DFT results

Formula	Symmetry	System	Theory	Remark	Result
Fe2Zr3SiP2	Cmcm, No. 63	-	PBE	-	atomic volume 15.1 A^3/atom
Cd2HgSeTe2	Imm2, No. 44	-	PET-MAD-S 1.6+D3(BJ) (machine-learned potential)	without LO-TO splitting	top zone-centre optical mode 169 1/cm
NiCo3GeSi3	R3, No. 146	ε_biax = -1% in the (0001) plane	PBEsol	-	lattice constant a 6.210 Å; unit-cell parameter c 7.821 Å; density 7.483 g/cm3; mean distance to the closest neighbouring atom 2.305 Å; distance from cobalt to the closest atom in its first coordination shell 2.287 Å; distance from Co to its farthest first-shell neighbor 2.767 Å
In3YN4	Cmmm, No. 65	ε_biax = -1.5% in the (100) plane	PBE	-	lattice constant a 6.776 Å; unit cell dimension b 9.319 Å; unit-cell parameter c 3.350 Å; density 7.683 g/cm3; mean distance to the closest neighbouring atom 2.317 Å; distance from nitrogen to the closest atom in its first coordination shell 2.280 Å